We ran r²SCAN+rVV10 on calcium scandium telluride (CaSc$_2$Te$_4$) [P2/m, monoclinic] and found that its cell volume per atom is 31.1 Å3/atom.
When Ti3SiC2 [P63/mmc] is calculated with isotropic Eliashberg theory in PBEsol, the superconducting transition temperature from isotropic Eliashberg theory is 0.0 K.
When TcRu intermetallic [P$\bar{6}$m2, hexagonal] is calculated with DFT (r2SCAN), the crystal density is 11.95 g/cm³, the decomposition energy (negative if stable) is 15 meV atom⁻¹, the cohesive energy E$_c$ is 6.34 eV per atom and the electronic density of states at the Fermi level N(E$_F$) is 0.83 per eV per atom.
When Pd$_4$Pt$_4$Sn intermetallic [I4/mmm, tetragonal] is calculated with r²SCAN+rVV10, the bulk modulus is 227 GPa.
When 1T-HfS$_2$ [P$\bar{3}$m1, trigonal] is calculated with r²SCAN+D4, the lattice thermal conductivity κ$_a$ at 300 K from r2SCAN BTE calculations is 18.57 W m-1 K-1, the component of the lattice thermal conductivity tensor along b at 300 K (DFT-r2SCAN, BTE) is 18.57 W m-1 K-1, the κ$_L$,c(300 K) from DFT (r2SCAN) + phonon BTE is 1.97 W m-1 K-1, the proportion of heat-carrying phonon scattering due to four-phonon interactions in an r2SCAN BTE calculation at 300 K is 7.0 %, the phonon mean free path at 50% cumulative lattice thermal conductivity at 300 K (BTE, r2SCAN) is 84.0 nm and the lattice contribution to the thermal conductivity at 300 K (directional average, single isotope per element, r2SCAN + BTE) is 13.12 W m-1 K-1.
When CaCN$_2$ [R$\bar{3}$m, rhombohedral] is calculated with r²SCANh, the magnetic moment is 0.00 Bohr magnetons per atom.
We ran DFT (r2SCAN) on ringwoodite (Mg$_2$SiO$_4$) and found that its largest longitudinal-mode acousto-optic figure of merit is 0.18 10⁻¹⁵ s³/kg, its maximum Brillouin figure of merit n⁷p²/(ρv) is 0 10⁻⁹ m² s/kg, its pressure derivative of the average refractive index (dn/dP) is -0.67 10⁻³ per GPa and its maximum stress-optic coefficient is 1.71 per TPa.
We ran DFT (r2SCAN) on the (20-21) surface of SrCo2In9 [P6/mmm] (no spin) and found that its surface energy is 0.72 J m⁻².
We ran isotropic Eliashberg theory in r²SCAN on niobium nickel silicide (Nb$_2$NiSi$_2$) [C2/m, monoclinic] (spin-orbit: if heavy) and found that its isotropic Eliashberg T$_c$ (r2SCAN, SOC-corrected where applicable) is 0.0 K.
We ran r²SCANh on barium bismuth oxide (BaBi$_2$O$_6$) [P$\bar{3}$1m, trigonal] and found that its electronic part of the relative permittivity (ε$_{el}$) is 3.75, its minimum optical phonon frequency at q = 0 is 87 cm^-1 and its maximum zone-center phonon frequency with LO-TO splitting is 594 cm^-1.
When calcium magnesium arsenide (CaMg$_2$As$_2$) [P$\bar{3}$m1, trigonal] is calculated with hybrid DFT (HSE06), the computed smallest valence-to-conduction band separation at the same k-point is 2.42 eV.
We ran r²SCAN, from the optical spectrum on Hf5Ge3N [P63/mcm] and found that its free-carrier plasma frequency ω$_p$ is 2.81 eV.
We ran HSE06, on the structure from r²SCAN, of the electrons alone, at long wavelengths on gadolinium nickel oxide (Gd$_2$Ni$_2$O$_5$) [C2/c, monoclinic] and found that its Δn (HSE06) is 0.084 and its refractive index n (HSE06) is 2.200.
When CuAlSeS [Cc, monoclinic] (temperature: 600, bands: hse06, carriers: holes, doping: 19) is calculated with r²SCAN's bands fitted to HSE06's (with spin-orbit coupling), the HSE06+SOC band gap of the bands used is 2.69 eV.
We ran DFT (r2SCAN) on SrMgCr(PO$_4$)$_2$ [P$\bar{1}$, triclinic] and found that its formation enthalpy is -2.74 eV per atom.
When MgZnTi2O6 [R3] is calculated with Boltzmann equation in the hybrid HSE06, the relative coherence contribution to the lattice thermal conductivity at 300 K (BTE, HSE06) is 10.00 %, the HSE06 Boltzmann-transport lattice thermal conductivity anisotropy (highest/lowest direction) at 300 K is 1.18, the lowest principal lattice thermal conductivity (LTC) at 300 K from an HSE06 phonon BTE calculation is 5.30 W m-1 K-1, the average phonon broadening relative to mode frequency at 300 K from the BTE with the HSE06 hybrid functional is 2.80 % and the average lattice thermal conductivity at 300 K (HSE06) is 5.93 W m-1 K-1.